## NaFeO6I (P312)
hybrid DFT (HSE06) results
remark: without LO-TO splitting
ω_max(Γ): 744 1/cm

## Y2TiMoO8 (I-4)
DFT (r2SCAN) results
remark: without LO-TO splitting
ω_max(Γ): 882 1/cm

## Ta2WNi (P4/mmm)
HSEsol results
remark: without LO-TO splitting
ω_max(Γ): 216 1/cm

## YAg2In4 (P4/mmm)
DFT-PBEsol results
remark: without LO-TO splitting
ω_max(Γ): 185 1/cm

## 1T-platinum ditelluride, -1.6% equibiaxial strain in (0001)
DFT-PBEsol results
remark: doubtful: it relaxed to a cell whose proportions differ from the given one's by over 8%; without LO-TO splitting
ω_max(Γ): 176 1/cm

## Ga2AlAs2Sb5 (R3m)
DFT-PBEsol results
remark: without LO-TO splitting
ω_max(Γ): 290 1/cm

## La2SnSe (P4/mmm)
hybrid DFT (HSE06) results
remark: without LO-TO splitting
ω_max(Γ): 155 1/cm

## TaMoSi2C4 (P3m1), external pressure of 4 GPa
DFT (r2SCAN) results
remark: without LO-TO splitting
ω_max(Γ): 775 1/cm